Computed values

formula  space group  system  method  remark  result
polar orthorhombic hafnium dioxide  #29  defect pair of a zirconium dopant on a hafnium site and a vacant oxygen site, charge -1, spin 1/2, on the O site with 4 Hf at a mean 2.18 Å, about C1 symmetry, nucleus: Hf with 7 O at 2.04 to 2.22 Å, 3.93 Å from the atom with the most spin  hybrid DFT (HSE06)  hardly checked against measurements for such a metal; the electron may be partly the host's own; the orbital term is left out, and may be large; the isotropic part lacks core polarization  principal component of A(¹⁷⁷Hf) with the smallest absolute value 8.21 MHz; principal component of A(¹⁷⁷Hf) with the second-largest magnitude 8.36 MHz; largest-magnitude principal value of the ¹⁷⁷Hf hyperfine tensor 9.50 MHz
bare (111)-oriented Ir  -  band of the Al-C stretch of CH3 bonded to Al (mixed with the rock of CH3 bonded to Al; one mode per cell) at the reacting site before the step Cl* + AlMe2* → AlMe2Cl (earlier: AlMe2Cl monomer dissociates at its bond to Cl), 1.0 nm² cell  rev-vdW-DF2  not checked against measurements  infrared intensity per cell for polarization perpendicular to the surface 10 km/mol
Zn₄SeS₃  #215  carbon dopant on a selenium site, an ordered alloy  DFT (r2SCAN)  -  dNN(C–S) at q = +4 1.68 angstrom; C displacement from the ideal lattice site, charge state +4 2.39 angstrom; dNN(C–S) at q = +3 1.77 angstrom; C displacement from the ideal lattice site, charge state +3 2.32 angstrom; dNN(C–S) at q = +2 1.71 angstrom; C displacement from the ideal lattice site, charge state +2 1.22 angstrom
reaction RuO(EtCp)* → RuO* + (EtCp)* on Ru(10-11)  -  -  r²SCAN+rVV10//rev-vdW-DF2  the same calculation in rev-vdW-DF2 missed its lab check; DFT didn't follow the whole path  reaction barrier measured from the adsorbed reactant 1.20 eV
bixbyite indium sesquioxide  -  molybdenum dopant on an indium site, charge +2, spin 1/2, on the In site with 6 O at a mean 2.19 Å, about C2 symmetry, nucleus: In with 6 O at 2.11 to 2.29 Å, 3.39 Å from the atom with the most spin, mean of 2 alike  r²SCAN on HSE06 geometries  -  ¹¹⁵In nuclear quadrupole coupling constant 123 MHz; net unpaired spin inside the atomic Voronoi polyhedron 0.012 electrons
gaseous TeS2  -  name: tellurium disulfide  binary-encounter-Bethe (BEB) theory on Hartree-Fock orbitals with an ωB97M-V threshold  this method missed its lab check  peak electron-impact TICS 12.0 Å²
hydroxylated (1̄11) surface of monoclinic ZrO₂ with 4.5 bridging OH groups per nm²  -  surface Zr atom (bonded to 6 O and H; 1.6 Å below the adsorbate-free surface's top heavy atom) beside intact adsorbed SiHMe3, coverage 0.75 per nm²  PBEsol ΔSCF on r²SCAN+rVV10 geometries  its lab check passed, but had no case like this; its calibration, in a metal, may not carry over; less sure for a transition metal in a compound  Zr 3d5/2 BE (vs. E_vac of the adsorbate-free surface, one-point calibration to experiment) 185.53 eV
amorphous InGaO_x (In/Ga = 1/5)  -  O atom (bonded to 1 In and 2 Ga at 1.81 to 2.12 Å), defect-free, quenched sample 7  r²SCAN with semicore states  such values missed their lab check; a learned potential made the glass  C_Q(¹⁷O) 5.08 MHz
gas-phase reaction HfCl3(OiPr) → HfHCl3 + Me2CO  -  -  ωB97M-V  not checked against measurements; the saddle lies below the separated products  activation entropy ΔS‡ at T = 298 K and p = 1 bar for a single step -13 J/(mol K)
gas-phase ligand exchange MoCp2Cl2 + AlH3 → MoHCpCl2 + AlH2Cp  -  -  r²SCAN-D4//ωB97X-D3(BJ)  not checked against measurements; a lower saddle may exist  enthalpy of the transition state at 298 K relative to the separated reactants for step 2 of 2 on the triplet pathway -22.9 kJ/mol
silicon carbodiimide nitride (Si₂CN₄)  #41  chromium dopant on a silicon site  r²SCAN with HSE06 band edges  less sure for a partly filled d or f shell; the carriers may be the host's own; a charge may not be stable; the host's gap may be too narrow; this method missed its lab check  charge-state transition level (-1/-2) referenced to the VBM 4.58 eV; charge-state transition level (-1/-2) under the CBM 1.19 eV
CoF₂(110) surface  -  reaction Co* + 2 F* + Sn(acac)2(g) → Co vacancy + CoF(acac)(g) + SnF(acac)(g) at a top Co atom (originally bonded to 5 F), 1.25 nm² cell  RPBE//r²SCAN+rVV10  r2SCAN+rVV10 missed its lab check on which materials etch; its electronic state is in doubt  overall reaction energy per removed atom 0.75 eV